Calculated properties

H in Rh–100 ppm Ir at 170 °C by PBE with harmonic transition-state theory and trapping => log10 of the apparent D in m²/s -11.82, log10 of the permeability in mol/(m s Pa^½) -14.70